Calculated properties

Task: estimate the harmonic transition-state theory on r2SCAN+rVV10//rev-vdW-DF2 result for the reaction Ru(dmbd)(CO)3* → Ru(dmbd)(CO)2* + CO* on Ru(0001) precovered with 3.8 CO per nm² (1.59 nm² cell, dmbd: 2,3-dimethylbutadiene) (remark: the same calculation in rev-vdW-DF2 missed its lab check on clean surfaces' barriers; may be too fast, as any rise to the separated fragments isn't counted).
Answer: log10 of the reaction probability per collision from the gas (300 °C, if the layer doesn't block it) 0.0

Q: What does DD-PBE0 on HSE06 geometries give for a Ge–Cd defect pair (Ge(Ga)–Cd(Ga)) in gallium(III) nitride (GaN) (spin-1/2 center with charge +1 and roughly C1 symmetry)?
A: The net spin on all the Cd atoms is 0.04 electrons, the net spin on all the Ga atoms is -0.03 electrons, the net spin on all the Ge atoms is 0.00 electrons and the net spin on all the N atoms is 0.99 electrons.

Task: estimate the HSE06 ΔSCF on r2SCAN geometries result for an O atom (neighbours Zn at 1.86 Å (which has 3 O), Zn at 1.99 Å (4 O), Zn at 2.05 Å (4 O), Zn at 2.08 Å (5 O); 4.0 Å from the defect) at interstitial H (charge -1; as H on metal; nearest metals Zn at 1.6 Å, Zn at 1.7 Å, Zn at 3.1 Å, Zn at 3.5 Å and Ga at 3.5 Å) in amorphous Ga-Zn oxide (Ga:Zn = 1:5) (remark: not checked against measurements; a learned potential made the glass; usually not the lowest form at this charge; includes a lasting rearrangement of the glass; without the cell's charged background, about 0.2 eV higher per unit of positive charge).
Answer: core-level O 1s binding-energy shift (relative to its element's mean in the defect-free film) 0.01 eV

Task: estimate the DFT-HSE06 result for an Y–Y defect pair (Y(Al)–Y(Al)) in alpha-aluminium oxide (space group R-3c) (charge +2, spin 1, about C1 symmetry, nucleus: O with 3 Al at 1.87 to 2.02 Å, with the most spin).
Answer: net p spin on the atom (in its PAW sphere) 0.574 electrons

Q: What does DFT-HSE06 give for Se-site Cl (Cl(Se)) in 2H-tungsten(IV) selenide (space group P6_3/mmc) (N↑ − N↓ equivalent to 0 μB at q = +1 and 1 μB at q = 0) (remark: from an extrapolated curve; such values missed their lab check)?
A: The relaxation energy (charge 0, from the geometry of charge +1) is 0.21 eV and the Huang Rhys factor (charge 0, from the geometry of charge +1) is 14.

Task: estimate the r2SCAN on HSE06 geometries result for an O–Mg defect pair (O(C)–Mg(Si)) in 4H-carborundum (4H polytype, charge -1, spin 1/2, on the hexagonal site of C and the quasi-cubic site of Si, about Cs symmetry, nucleus: Si with 3 C at 1.84 Å, with the most spin) (remark: the isotropic part lacks core polarization).
Answer: isotropic ²⁹Si hyperfine coupling a -138 MHz and axial ²⁹Si hyperfine coupling b (A∥ = a + 2b) -51.5 MHz

Q: What does r2SCAN-D4/SMD//B3LYP-D4 give for water attack facilitated by NH3(aq) on the SiN_x model cluster Si(NHSiH3)(NH2)2-NHSiH3 with rupture of the Si–N bond (3 additional explicit water molecules, 1 M etchant, associative mechanism) (remark: this method missed its lab check)?
A: The Gibbs energy of the reactant complex relative to the separated reactants (25 °C) is 17.7 kJ/mol, the Gibbs energy of the first transition state relative to the separated reactants (Si-O forms and H transfer, 25 °C) is 54.7 kJ/mol, the Gibbs energy of the first intermediate relative to the separated reactants (adduct, 25 °C) is 54.4 kJ/mol, the Gibbs energy of the second intermediate relative to the separated reactants (adduct, 25 °C) is -3.4 kJ/mol, the Gibbs energy of the third transition state relative to the separated reactants (2 H transfers, 25 °C) is 37.4 kJ/mol and the Gibbs energy of the third intermediate relative to the separated reactants (adduct, 25 °C) is 25.1 kJ/mol.

Q: What does LAK on r2SCAN geometries give for an In atom (bonded to 5 O; to 6 O without the defect; 2.46 Å from the defect) at an O vacancy with one H 3.6 Å away (charge -1; as H on metal; the missing O was bonded to 2 In, 1 Ga and 1 Zn; the metals nearest to the vacant site are Zn at 1.8 Å, In at 1.8 Å, Zn at 2.5 Å, In at 2.7 Å and In at 3.5 Å) in non-crystalline In–Ga–Zn oxide with [In]:[Ga]:[Zn] = 4:1:1 (remark: such values missed their lab check, which had only other elements; a learned potential made the glass; it may ionize in a larger cell; metals trap two of the electrons, and in HSE06 such forms are almost never as stable as charge +1)?
A: The quadrupole coupling C_Q of ¹¹⁵In is 306 MHz.